{"compound": "slab of Si(110) whose top-layer atoms are each capped with one H", "system": "etch step (*Si)(*SiH)2SiH + HF(g) → (*SiH)2SiHF + *SiH (HF breaking the Si-Si back bond), 1.25 nm² cell", "method": "HSE06-D3(BJ)//r2SCAN+rVV10", "remark": "not checked against measurements", "pre-reaction adsorption energy (negative = favorable) [eV]": -0.12, "energy of reaction (infinitely separated reactants to product) [eV]": -0.42}
{"compound": "SiO2 (amorphous, F coverage 4.1 nm⁻²)", "system": "etch step (*O)SiF3 + CHF3(g) → *OCHF2 + SiF4(g) (CHF3 breaking the last Si-O back bond; once the site has reacted with 1 HF), at the Si that starts bonded to F at 1.56, F at 1.57, F at 1.57 and O at 1.61 Å, whose 1.61 Å bond breaks, 1.45 nm² cell", "method": "r2SCAN+rVV10", "remark": "not checked against measurements; one patch of a glass that a learned potential made; one site of one small amorphous model; the surface is metastable, as it has a lower form", "pre-reaction adsorption energy (negative = favorable) [eV]": -0.31, "ΔE (separated reactants → separated products) [eV]": -0.02, "rxn energy (sep. reactants → sep. products, best site found) [eV]": -0.16, "ΔE_rxn from isolated reactants to adsorbed products (before desorption) [eV]": -0.30, "desorption energy of the gas-phase product [eV]": 0.29}